BaCaRu2O6 (space group Imm2), on the lattice of BaSrRu2O6 by hybrid DFT (HSE06) → largest single-site spin moment (m$_{max}$) 1.111 μ_B